Computed values

orthorhombic IrMgP (Pnma)
functional: r2SCAN
net moment: 0.00 μB/atom

PrZn3P3 (P63/mmc)
functional: r2SCAN
remark: 4f moments left out
net moment: 0.00 μB/atom